Simulation summary

PBEsol predicts that the (110) surface of Ba3ZnP2S [P4/mmm] (13.2 Å film) has an EA of 2.22 eV.
PBEsol gives a slab cut parallel to the (010) plane of CdHgZnTe₃ (~9 Å slab cut parallel to the {100} planes of the tetragonal parent structure) an EA of 4.04 eV.